First-principles data

Q: What does py-sc-fermi, on r²SCAN's energies with HSE06's band edges give for triclinic TiGe4O10 (No. 2)?
A: The EF − EV at 300 K is 0.64 eV, the log10 valence-band hole density (cm⁻³, T = 300 K) is 9.0 and the log10 of the dissolved acceptor concentration in cm⁻³ is 17.5.

Q: What does py-sc-fermi, on r²SCAN's energies with HSE06's band edges give for triclinic Sn4ZrO10 (No. 2)?
A: The EF − EV at 300 K is 1.15 eV, the log10 valence-band hole density (cm⁻³, T = 300 K) is 0.40 and the log10 of the dissolved acceptor concentration in cm⁻³ is 15.9.